DFT results

With rev-vdW-DF2, we obtain for Nb(CH3)Cl adsorbed on the Si-terminated NbSi2(10-12) surface a shortest bond from adsorbate Nb to surface Si of 2.58 Å, a shortest bond from adsorbate Nb to surface Nb of 2.99 Å, a shortest bond from adsorbate C to surface Nb of 2.60 Å, a shortest bond from adsorbate H to surface Nb of 2.23 Å, a Nb-C bond length within the adsorbate of 2.25 Å and a longest C-H bond length within the adsorbate of 1.13 Å.